{"compound": "Rh₃Cd", "space_group": "P6₃/mmc, hexagonal", "method": "HSE", "remark": "doubtful", "average DOS within approximately ±0.2 eV of the Fermi level [states/eV per atom]": 0.560}
{"compound": "CdSnO3", "space_group": "P21/m", "method": "GGA-PBEsol", "remark": "doubtful", "direction-averaged optical dielectric constant": 4.626, "long-wavelength refractive index n∞ averaged over polarisation directions": 2.151}
{"compound": "Ag₂GeTe₂S", "space_group": "Cmc2₁, orthorhombic", "system": "under 3 GPa pressure", "method": "GGA-PBEsol", "remark": "without LO-TO splitting", "highest phonon wavenumber at q = 0 (without LO–TO splitting) [1/cm]": 333}
{"compound": "WC-type ZrS", "system": "-2% (10-10) biaxial strain", "method": "GFN1-xTB (tight binding)", "average DOS within approximately ±0.2 eV of the Fermi level [states/eV per atom]": 1.360, "Fermi-surface average of vF [10⁵ m/s]": 0.638, "E(ε) − E(0) [meV/atom]": 6.429, "mean in-plane stress σ∥ (positive = tensile) [GPa]": -2.746}
{"compound": "Na₂In₃Br₄Cl", "space_group": "C2/m, monoclinic", "method": "PET-MAD-S 1.6 (machine-learned potential)", "E_form [eV/atom]": -1.25}
{"compound": "hexagonal Ga₂S₃", "system": "+2% (11-20) biaxial strain", "method": "PET-OMat-S (machine-learned potential)", "E(ε) − E(0) [meV/atom]": 4.303, "mean in-plane stress σ∥ (positive = tensile) [GPa]": 1.448}
{"compound": "HfZr2", "space_group": "P6/mmm", "method": "SOGGA", "atomic volume [Å^3/atom]": 21.7}
{"compound": "Cd₅MgSe₃Te₃", "space_group": "P3m1, trigonal", "method": "HSE", "me* [m0]": 0.12}
{"compound": "fluorite-type PtAl2", "space_group": "Fm-3m", "system": "-2.4% uniaxial strain along [001]", "method": "GGA-PBEsol", "min. optical phonon freq. at Γ (imag. as negative) [1/cm]": 239.1}
{"compound": "In₂Al₅P₃As₄", "space_group": "R3m, rhombohedral", "system": "-1.5% uniaxial strain parallel to [0001]", "method": "r2SCAN+D4", "atomic volume [Å^3/atom]": 22.9}
{"compound": "BAl3P2As2", "space_group": "Pmm2", "method": "SCAN+rVV10", "me* [m0]": 0.36}
{"compound": "Rb₃TaSeTe₃", "space_group": "R3m, rhombohedral", "method": "GGA-PBEsol", "min. optical phonon freq. at Γ (imag. as negative) [1/cm]": 36.01, "direction-averaged optical dielectric constant": 4.862, "long-wavelength refractive index n∞ averaged over polarisation directions": 2.205}